Task: estimate the DFT (r2SCAN) result for a (110)-oriented orthorhombic ordered MgSe₀.₈S₀.₂ surface (space group Cmc2₁, orthorhombic).
Answer: surface energy 0.54 J/m²